First-principles data

indium gallium zinc oxide InGaZnO4, O recoil, layered, Ga/Zn-ordered structure, axes b < a < c, bonded to 3 In and 1 Zn, 182-atom cell at 0 K, kicked about 3° off [010], 43° from pointing at a bonded neighbour, on a line that passes 0.2 Å from the O atom 3.3 Å ahead, one trajectory after a recoil of 14.3 eV; r2SCAN molecular dynamics; final number of gallium vacancies (V_Ga) 0.00; final number of indium vacancies (V_In) 0.00; final number of oxygen vacancies (V_O) 1; final number of zinc vacancies (V_Zn) 0.00; total number of atoms left in interstitial, off-lattice or antisite positions 2; number of atoms that replaced another atom of the same element 0.00